DFT results

GGA-PBEsol gives S at the fcc Cu Σ7 (321)[-111] symmetric tilt GB (one solute per 0.96 nm² of boundary area) (remark: the same calculation in r2SCAN missed its lab check) a segregation energy from a substitutional site in bulk Cu (negative if bound) (most stable site) of -1.02 eV.